perovskite-type SrTiO₃/CaZrO₃ superlattice with (111) interfaces, 3:1 layering, zero stress, R3, pc axes labelled a ≤ b ≤ c
functional: LDA
remark: the same calculation in r2SCAN+rVV10 missed its lab check; the cell is polar, so this may be a frozen ferroelectric's response; omits the quantum motion that keeps real SrTiO3 non-polar
soft-mode frequency (E ∥ c): 178 cm-1
soft-mode fraction of the ionic dielectric constant along a: 0.14
soft-mode fraction of the ionic dielectric tensor component ε_ion,cc: 0.14